Calculated properties

According to DFT-r2SCAN, substitutional Ni on the Cu site (next to 6 Co and 6 Cu) in Cu₄Co₃ (R3̄m) (x_Ni = 6.25%) has a lattice parameter a of 2.478 Å, a unit-cell edge length c of 44.22 Å, an average nearest-neighbor distance at the 12-coordinate dopant site of 2.500 Å and a change in cell volume per atom of -0.544 %.
According to DFT-HSE06, Ga₂ZnAg₄Ca (R3̄m) has a computed energy band gap of 0.00 eV.
At the DFT-r2SCAN level, Hf₄ScN₅ (R3̄m) shows a density of states within about 0.4 eV of the Fermi energy of 0.257 states/eV per atom.
According to r2SCAN+SOC, Ir₃ZrMg₂ (010) (Cmmm) (13.4 Å thick film) has a vacuum work function of 4.48 eV.
At the DFT-r2SCAN level, a neutral Rb vacancy in RbK2Ag3Sb2 (R-3m) (32-atom cell, from the pure elements) shows a formation energy E_f of 2.29 eV.
At the HSEsol level, PdAsO₄ (110) (I4₁md) (6.9 Å thick film) shows a computed energy band gap of 0.00 eV.
At the DFT-HSE06 level, the neutral Mo vacancy (next to 3 Se and 3 Te) in Mo₂SSe₂Te (P6̄m2) (calculated in a cell of 36 atoms) (remark: doubtful: the moment doesn't fit the electron count, so bands are partly filled on this k-mesh) shows a computed highest occupied to lowest unoccupied eigenvalue gap of 0.000 eV, a total spin magnetic moment of the cell of 1 μB and a largest local spin magnetic moment μ_spin of 0.225 μB.
According to DFT-r2SCAN, Ga₂Co₂Ge (P3̄m1) has a lattice parameter a of 3.953 Å and a unit-cell edge length c of 4.909 Å.